Calculated properties

When rhombohedral ZnMn2TiO6 in R3, #146 (+0.75% (0001) biaxial strain) is calculated with r2SCAN+rVV10, the max. atomic spin moment m_s is 4.139 μ_B, the energy relative to the unstrained structure is 1.341 meV atom⁻¹ and the average in-plane stress (tensile positive) is 2.834 GPa.

When tetragonal Hf3MnPd12 in P4/mmm, #123 (shear strain of +4.5% between the [001] and [110] directions) is calculated with DFT (r2SCAN) (remark: doubtful: the result may have an error that comes from the set-up or the analysis), the max. atomic spin moment m_s is 4.351 μ_B.

We ran DFT (PBEsol) on monoclinic Li2CrBr4 in C2/m, #12 and found that its max. atomic spin moment m_s is 3.616 μ_B.

We ran hybrid DFT (HSE06) on trigonal ZrV2Se4Te2 in P3m1, #156 (magnetic ordering: ferromagnetic) and found that its max. atomic spin moment m_s is 1.804 μ_B.